At the level of a mean-field microkinetic model on r²SCAN+rVV10//rev-vdW-DF2 (worse than guessing on published processes), thermal ALD of NiSi on Ni/Si-terminated NiSi(010) (axes b < a < c) from Ni(CH2CHCH2)Cp, then SiH4, then H2 (doses: 10 Pa for 2 s then 100 Pa for 10 s then 100 Pa for 10 s, with 5 s purges) (remark: this model missed its lab check; growth from the precursor alone may be false; the precursor already loosens a ligand as it lands; the model has no sink for the precursor's carbon, so any that stays limits growth; saturation is unsure, as dense layers rebuild the surface; self-limited growth, off the film's composition, with solid SiC favoured) shows a net GPC (Ni, 100 °C) of 5.5 atoms/nm² and a net GPC (Si, 100 °C) of 11 atoms/nm².
At the level of a mean-field microkinetic model on RPBE//rev-vdW-DF2 (worse than guessing on published processes), thermal ALD of Ni on Ni(111) from Ni(dmap)2, then chd (doses: 10 Pa for 2 s then 100 Pa for 10 s, with 5 s purges, chd: 1,3-cyclohexadiene, dmap: 1-dimethylamino-2-propoxide) (remark: this model missed its lab check; the model has no sink for the precursor's carbon, so any that stays limits growth; no growth of Ni; that may be false, as this functional puts deposition too far uphill) shows a net GPC (Ni, 100 °C) of 0.00 atoms/nm², a net GPC (Ni, 200 °C) of 0.00 atoms/nm², a net GPC (Ni, 300 °C) of 0.00 atoms/nm² and a net GPC (Ni, 400 °C) of 0.00 atoms/nm².